Crystal & Space group & Functional & Result \\
\hline
La6RhGe2 & P-62m & r2SCAN & resistivity × MFP, worst axis 24.2 ×10⁻¹⁶ Ω m²; transport spin polarization 18 % \\
K2(HF)4(HF2)F & P21/c & r2SCAN & per-atom electron population of the occupied K(3p) states 6.0; mean energy of the filled potassium 3p states measured from the valence band edge -8.57 eV; per-atom electron population of the occupied H(1s) states 0.3; mean energy of the filled hydrogen 1s states measured from the valence band edge -4.82 eV; per-atom electron population of the occupied F(2p) states 5.7; mean energy of the filled fluorine 2p states measured from the valence band edge -1.30 eV \\
YbSiF₇ & P2₁, #4 & r2SCAN & energy above the ground-state hull 0.0 meV per atom; E_coh 5.16 eV atom⁻¹; density 5.10 g/cm3; formation energy with SOC -3.742 eV atom⁻¹ \\
AuZr₂HfN & P4/mmm, #123 & r2SCAN & Zr quadrupolar coupling constant CQ (absolute value) 58.9 MHz; highest-frequency Zr NQR line 17.6 MHz; zz component of the N electric-field-gradient tensor in its principal axis system 0.17 ×10²¹ V/m²; (Vxx − Vyy)/Vzz at the N site 0.00; N quadrupolar coupling constant CQ (absolute value) 0.082 MHz; highest-frequency N NQR line 0.061 MHz \\